CH<sub>3</sub>CH<sub>2</sub>OH(ads) → CH<sub>2</sub>CH<sub>2</sub>OH(ads) + H(ads) on Ru(0001) with 1.3 nm⁻² of preadsorbed hexafluoroacetylacetonate, 1.59 nm² cell, hfac: hexafluoroacetylacetonate by RPBE//rev-vdW-DF2 (remark: not checked against measurements) => reaction energy with each species adsorbed separately 0.23 eV
reaction Cu(dmap)2* → Cu(dmap)* + dmap* on Al/Cu-terminated η2-CuAl(001) (axes b < c < a), dmap: 1-dimethylamino-2-propoxide by rev-vdW-DF2 (remark: this method puts whole depositions too far uphill) => reaction energy with each species adsorbed separately -0.71 eV
α-quartz SiO2(0001) with 9.7 geminal silanols per nm², etch step (*O)2SiF(OH) + HF(g) + NH3(g) → (*O)SiF2(OH) + *OH + NH3(g) (HF breaking the Si-O back bond, with NH3 as the proton's relay), 1.44 nm² cell by HSE06-D3(BJ)//r2SCAN+rVV10 (remark: not checked against measurements) => ΔE<sub>rxn</sub> (separated reactants → separated products) -0.22 eV, E(adsorbed products) − E(separated reactants) -0.30 eV, E<sub>des</sub> of the gaseous product 0.08 eV
*N<sub>2</sub>O → *NO + *N on CH<sub>2</sub>CHCH<sub>2</sub>*-precovered Ir(111), 2.9 CH<sub>2</sub>CHCH<sub>2</sub>* nm⁻², 1.03 nm² surface supercell by optB88-vdW//rev-vdW-DF2 (remark: not checked against measurements) => reaction energy with each species adsorbed separately -1.04 eV
reaction Hf(N(CH3)2)3(Cp)* → Hf(N(CH3)2)3* + (Cp)* on Si-terminated HfSi(210) (axes b < c < a) by r2SCAN+rVV10//rev-vdW-DF2 (remark: this method puts whole depositions too far uphill) => reaction energy with each species adsorbed separately -1.55 eV
reaction Ti(N(CH3)2)Cl* → Ti(N(CH3)2)* + Cl* on Si/Ti-terminated Ti5Si3(0001) by RPBE//rev-vdW-DF2 (remark: this method puts whole depositions too far uphill; the program warned about an electronic state) => reaction energy with each species adsorbed separately -0.14 eV
amorphous Si<sub>2</sub>N<sub>2</sub>O with surface concentrations [NH<sub>2</sub>] = 1.7 nm⁻², [OH] = 3.4 nm⁻² and [NH] = 3.4 nm⁻², etch step (*NH)(*O)SiF2 + HF(g) + H2O(g) → (*NH)SiF3 + *OH + H2O(g) (HF breaking the Si-O back bond, with H2O as the proton's relay; once the site has reacted with 1 HF), at the Si (initially F 1.58/1.60 Å, O 1.62 Å, N 1.68 Å) where the 1.62 Å bond breaks, 1.18 nm² cell area by rev-vdW-DF2//r2SCAN+rVV10 (remark: not checked against measurements; its edge-sharing tetrahedra may be unusually reactive; one patch of a glass that a learned potential made; one site of one small amorphous model; the surface is metastable, as it has a lower form) => ΔE (separated reactants → separated products) -0.34 eV, final-state energy relative to the separated reactants (products still adsorbed) -0.80 eV
Si<sub>0.5</sub>Ge<sub>0.5</sub>(100)-2×1 with one H saturating the dangling bond of each dimer atom, etch step (*Si)GeF3 + HF(g) → *SiH + GeF4(g) (HF breaking the last Ge-Si back bond; once the site has reacted with 2 HF), initial d(Ge-F) = 1.73, 1.75, 1.75 Å and d(Ge-Si) = 2.39 Å at the reacting Ge, 2.39 Å bond broken, cell area 1.22 nm² by HSE06-D3(BJ)//r2SCAN+rVV10 (remark: not checked against measurements; may include the relief of strain in an etched pit; one random arrangement of the alloy) => ΔE (separated reactants → separated products) 0.32 eV, final-state energy relative to the separated reactants (products still adsorbed) -0.03 eV, desorption energy of the gas-phase product 0.35 eV
SiH<sub>4</sub>* + I* → SiH<sub>3</sub>* + HI* on Mo/Si-terminated tetragonal MoSi<sub>2</sub>(110) by rev-vdW-DF2 (remark: not checked against measurements) => reaction energy with each species adsorbed separately 1.21 eV
Hf<sub>2</sub>Si<sub>2</sub>O<sub>5</sub>N<sub>2</sub> in non-crystalline form, reaction Hf-O + H2 → Hf-H + H-O of one molecule with one Hf-O bond, for one 2.21 Å Hf–O bond chosen for its low-energy transition state, attacked Hf coordinated by 6 O, leaving O by 3 Hf, Hf–O–Hf angles 99° and 137° to that bond by r2SCAN+rVV10 (remark: this method missed its lab check on reaction energies; a learned potential made the glass; other bonds change too; the search is unsure in glasses with a metal; the attacked bond doesn't fully break) => energy change on reaction, starting from the free gas and the gas-free glass (negative when favoured) 0.18 eV
elementary step PFO* + * → PF* + O* on Pt(111) by RPBE//rev-vdW-DF2 (remark: not checked against measurements) => reaction energy with each species adsorbed separately 0.89 eV
reaction Al(CH<sub>3</sub>)I* → Al(CH<sub>3</sub>)* + I* on Al-terminated D023-ZrAl<sub>3</sub>(110) by optB88-vdW//rev-vdW-DF2 (remark: this method puts whole depositions too far uphill) => reaction energy with each species adsorbed separately -0.16 eV
dissociation of adsorbed CH<sub>3</sub>CNCH into adsorbed CH<sub>2</sub>CNCH and H on the Co/Si-terminated CoSi<sub>2</sub>(110) surface by optB88-vdW//rev-vdW-DF2 (remark: not checked against measurements) => reaction energy with each species adsorbed separately 0.33 eV
reaction NiCp(NO)* → Ni(cyclo[CCHCHCHCH])(NO)* + H* on Ni/Si-terminated NiSi(010) (axes b < a < c) by r2SCAN+rVV10//rev-vdW-DF2 (remark: this method puts whole depositions too far uphill; an adsorbate's ring lies on the surface, and has nearly left its metal) => reaction energy with each species adsorbed separately -0.29 eV
splitting of surface-bound CoI into adsorbed cobalt and iodine atoms on Co(0001) by rev-vdW-DF2 (remark: this method puts whole depositions too far uphill) => reaction energy with each species adsorbed separately -0.12 eV
the reaction AlH(CH3)2Cl* → Al(CH3)2Cl* + H* on Al/Ru-terminated RuAl(110) by optB88-vdW//rev-vdW-DF2 (remark: this method puts whole depositions too far uphill) => reaction energy with each species adsorbed separately -0.54 eV
*NH<sub>3</sub> → *NH<sub>2</sub> + *H on (CH<sub>3</sub>)<sub>3</sub>CN*-precovered Mo(321), 3.0 (CH<sub>3</sub>)<sub>3</sub>CN* nm⁻², 1.67 nm² surface supercell by RPBE//rev-vdW-DF2 (remark: not checked against measurements; the layer rearranges into a lower form than its reference; the layer has a lower arrangement that the search missed; the search may have missed a lower arrangement of the layer) => reaction energy with each species adsorbed separately -1.35 eV
SiH<sub>2</sub>Cl<sub>2</sub>* scission to SiH<sub>2</sub>Cl* + Cl* on Si-terminated IrSi (011) (axis convention b < a < c) precovered by 19.1 Ir nm⁻², 1.57 nm² surface supercell by RPBE//rev-vdW-DF2 (remark: not checked against measurements; the surface itself rearranges; it may split as it lands; an adsorbed state may be short-lived) => reaction energy with each species adsorbed separately -1.11 eV
AlH<sub>3</sub>Cl(a) → AlH<sub>2</sub>Cl(a) + H(a) on the Al-terminated (10-11) face of Ni<sub>2</sub>Al<sub>3</sub> by RPBE//rev-vdW-DF2 (remark: this method puts whole depositions too far uphill) => reaction energy with each species adsorbed separately -0.02 eV
bare anatase TiO2(001), etch step F2(g) → F (on 1 O and 2 Ti) + F (on 1 Ti), with the surface's Ti-O parted (F2 breaking its F-F bond), 1.28 nm² cell by RPBE//r2SCAN+rVV10 (remark: not checked against measurements; the surface is metastable, as it has a lower form) => energy change from the separated reactants to the product -2.69 eV
Ta<sub>3</sub>N<sub>5</sub> in non-crystalline form, reaction Ta-N + HBr → Ta-Br + H-N of one molecule with one Ta-N bond, single 1.9 Å bond picked for low TS energy, attacked Ta 6-fold coordinated by N, leaving N 2-fold coordinated by Ta, bond angle at that N 145° by rev-vdW-DF2 on r2SCAN+rVV10 geometries (remark: the same calculation in r2SCAN+rVV10 missed its lab check on reaction energies; a learned potential made the glass; other bonds change too; the search is unsure in glasses with a metal; the molecule splits at another bond first; the attacked bond doesn't fully break) => energy change on reaction, starting from the free gas and the gas-free glass (negative when favoured) 0.11 eV
amorphous CaMgSi2O6, reaction Ca-O + H2 → Ca-H + H-O of one molecule with one Ca-O bond, lowest found in a search over such bonds by rev-vdW-DF2 on r2SCAN+rVV10 geometries (remark: the same calculation in r2SCAN+rVV10 missed its lab check on reaction energies; a learned potential made the glass; the search is unsure in glasses with a metal) => energy change on reaction, starting from the free gas and the gas-free glass (negative when favoured) 0.86 eV
otherwise H-terminated Ge(110), reaction Si2H5* + H* → SiH2* + SiH4(g) (elimination from an adsorbed fragment; the group's SiH3 leaves with the other site's H) at two bonded surface atoms (Ge-Si2H5 and Ge-H), surface cell area 1.36 nm² by HSE06-D3(BJ)//r2SCAN+rVV10 (remark: not checked against measurements) => best-site reaction energy, products separated 1.76 eV
Cl-terminated (-111) surface of monoclinic HfO<sub>2</sub> with 9.2 Cl atoms per nm², ligand transfer Cl* + HCOOH → HCOO* + HCl, which hands HCOO to a top Hf atom (originally bonded to 4 O and 3 Cl), surface unit cell of 1.31 nm² by r2SCAN+rVV10 (remark: not checked against measurements; includes the strain of a crowded layer) => overall reaction energy for the lowest-energy surface structure found, separated reactants to separated products -0.47 eV